DFT results

## tetragonal Mg2STe (P-4m2, #115)
PET-OMat-S (machine-learned potential) results
softest optical mode frequency at q = 0 (negative if unstable): 88.15 cm-1

## WSe3 (P4/nmm)
PBE results
remark: doubtful
density of states within about 0.2 eV of the Fermi energy: 0.321 states/eV per atom